Calculated properties

| crystal | symmetry | theory | result |
|---|---|---|---|
| TlInAs2O7 | P-1 | DFT-r2SCAN | electron occupation of the 2p subshell per oxygen atom 4.9; normalized first moment of the occupied O 2p projected density of states about the VBM -2.45 eV |
| ScPdSn | P-62m | DFT-r2SCAN | real part of the dielectric function at 633 nm 8.5; imaginary part of the relative permittivity at 633 nm 22 |
| MnIn2Br4 | Fddd | r2SCAN+U+rVV10 shifted to the HSE06 gap | direct absorption onset at α = 1 μm⁻¹ 3.51 eV; theoretical excess of the optical onset over the energy gap 0.13 eV; direct absorption onset at α = 10 μm⁻¹ 3.79 eV; direct-transition absorption coefficient α(589 nm) 0.00 per μm; ideal solar cell efficiency for a 0.5 μm thick absorber with direct absorption only 1.3 % |
| Y3PtZn2 | P-3m1 | DFT-r2SCAN | total DOS at the Fermi energy calculated with SOC 0.56 per eV per atom; spin-orbit-corrected cohesive energy E_coh 4.08 eV/atom |
| ordered Mg0.5Cd0.5Te | P-4m2 | r2SCAN+rVV10 | electron occupation of the 4d subshell per cadmium atom 10; normalized first moment of the occupied Cd 4d projected density of states about the VBM -7.98 eV; electron occupation of the 5s subshell per tellurium atom 1.9; normalized first moment of the occupied Te 5s projected density of states about the VBM -10.40 eV; electron occupation of the 5p subshell per tellurium atom 5.2; normalized first moment of the occupied Te 5p projected density of states about the VBM -1.68 eV |
| Li2BeBr4 | I-42m | DFT-HSE06 | theoretical E_gap 6.25 eV |
| RbAg3Se2 | C2/m | DFT-HSE06 | theoretical min. direct gap 0.86 eV; theoretical band gap in the presence of spin-orbit coupling 0.81 eV |
| Y6ZnGe2S14 | P3 | DFT-r2SCAN | enthalpy of formation -1.75 eV/atom |
| BiScUO6 | P-31c | DFT-HSE06 | theoretical min. direct gap 3.06 eV; theoretical band gap in the presence of spin-orbit coupling 2.79 eV; theoretical smallest direct gap including spin–orbit coupling (SOC) 2.79 eV |
| BaAtF | P4/nmm | r2SCAN+rVV10 shifted to the HSE06 gap | refractive index at 589 nm (E ⊥ c) 2.07; refractive index nc at 589 nm 2.05 |
| V3Cr3B8 | Pmm2 | DFT-r2SCAN | C11 636 GPa; C12 130 GPa; C13 112 GPa; C22 464 GPa; C23 137 GPa; C33 631 GPa |
| NbWB2 | Pmc2_1 | DFT-r2SCAN | reflectivity at 450 nm 49 %; reflectivity at 550 nm 51 %; reflectivity at 633 nm 53 %; reflectivity at 650 nm 54 % |
| Ca2PdCu3Sb4 | P-4m2 | DFT-r2SCAN | total DOS at the Fermi energy calculated with SOC 0.34 per eV per atom |
| Mn7W(PO4)12 | P1 | r2SCAN+U | nearest-neighbour bond length d(P–O) 1.51 Å; nearest-neighbour bond length d(Mn–O) 1.85 Å; nearest-neighbour bond length d(W–O) 1.88 Å |
| Pb2VO2(SeO3)2Cl | P2_1 | DFT-r2SCAN | energy separation between the two highest valence bands 0.00 eV |
| CaScAgSn | F-43m | DFT-r2SCAN | total DOS at the Fermi energy calculated with SOC 0.53 per eV per atom |
| Ba6RhPdAu | P-31c | DFT-r2SCAN | average Bader charge of Ba 0.88 e; average Bader charge of Rh -1.91 e; average Bader charge of Pd -1.63 e; average Bader charge of Au -1.58 e |
| FeRh4Zn2Si | P4/mmm | DFT-r2SCAN | real part of the dielectric function at 633 nm 6.3; imaginary part of the relative permittivity at 633 nm 24 |
| C9H13NO6 | P2_1 | r2SCAN+rVV10 | mean Bader atomic volume of carbon 6.8 Å^3; mean Bader atomic volume of hydrogen 5.9 Å^3; mean Bader atomic volume of oxygen 15.9 Å^3; mean Bader atomic volume of nitrogen 11.2 Å^3 |
| Y4Pt2In5 | P2/m | DFT-r2SCAN | average Bader charge of Y 1.65 e; average Bader charge of Pt -1.74 e; average Bader charge of In -0.62 e |
| La2ScAg | P4mm | DFT-r2SCAN | worst-axis ρ0λ 120 ×10⁻¹⁶ Ω m² |
| SeF | P1 | r2SCAN+rVV10 | shear elastic modulus 7.1 GPa; tensile modulus 18.1 GPa; transverse contraction ratio 0.27; ρ 3.98 g/cc; bulk modulus 12.2 GPa; universal anisotropy 2.5 |
| HfZr2InN | P4/mmm | DFT-r2SCAN | Vzz at the N nucleus -2.63 ×10²¹ V/m²; N-site field-gradient asymmetry parameter 0.00; unsigned quadrupole coupling constant (QCC) of N 1.30 MHz; N NQR frequency ν_NQR (highest line) 0.976 MHz |
| LaIn2Sb2 | Cmcm | r2SCAN+rVV10 | interband ε2 at 0.5 eV 71; interband ε2 at 0.75 eV 41; interband ε2 at 1 eV 34; interband ε2 at 1.25 eV 26; interband ε2 at 1.5 eV 25; interband ε2 at 2 eV 25 |
| Rh7Pt5 | C2/m | DFT-r2SCAN | average interband ε₂ between 800 and 2500 nm 62 |
| ZnCr2VO6 | P1 | r2SCAN+U | saturation magnetization 0.82 T |
| LaAu2ZnAl2 | P-3m1 | DFT-r2SCAN | DOS at EF 0.51 per eV per atom |
| K2PdP2 | Cmcm | DFT-HSE06 | theoretical E_gap 1.78 eV |
| Ca2CeWO6 | R-3 | r2SCAN+U | saturation magnetization 0.17 T |
| Y6TiBi2 | P-62m | r2SCAN+rVV10 | enthalpy of formation -0.48 eV/atom |
| Tl2BaWF8 | P-1 | r2SCAN+U shifted to the HSE06 gap | theoretical excess of the optical onset over the energy gap 0.04 eV; direct absorption onset at α = 10 μm⁻¹ 4.62 eV; direct-transition absorption coefficient α(589 nm) 0.00 per μm; ideal solar cell efficiency for a 0.5 μm thick absorber with direct absorption only 6.5 % |
| Ag2Ni2RhO6 | C2/m | r2SCAN+U | shear elastic modulus 27.1 GPa; tensile modulus 75.0 GPa; transverse contraction ratio 0.38; ρ 6.36 g/cc; bulk modulus 103 GPa; universal anisotropy 15 |